PET-MAD-S 1.6 (machine-learned potential) gives MgAl2B2O7 [R32] an incompressibility of 118 GPa.

r2SCAN predicts that Ga3In2Bi3Sb2 [C2] has a density of states within about 0.4 eV of the Fermi energy of 0.050 states/eV per atom and a highest Γ-point phonon frequency of the simulation cell of 203.5 cm^-1.

HSE12 predicts that Hf2V2N3 [Imm2] has a calculated Eg of 0.00 eV.

r2SCAN predicts that KTlH2F4 [I422] has a ρ_calc of 4.624 g/cc, a mean nearest-neighbour (NN) spacing of 1.561 Å, a unit-cell parameter a of 5.722 Å, a lattice parameter c of 7.052 Å and a first-shell ⟨d⟩ at the F site of 1.139 Å.

optB88-vdW predicts that RuAgGaAl [F-43m] has a formation energy per atom of -0.12 eV/atom.

PBEsol gives K2SrSnS4 [I-42m] (under biaxial strain of -1.5% in the (001) plane) an E_strained − E_unstrained of 1.951 meV atom⁻¹ and an average in-plane stress (tensile positive) of -0.829 GPa.

PBEsol gives HfSi3C4 [R3m] a V/N of 11.6 Å^3/atom.

r2SCAN gives Zn2Si2Sb3As [C2] a V/N of 25.9 Å^3/atom.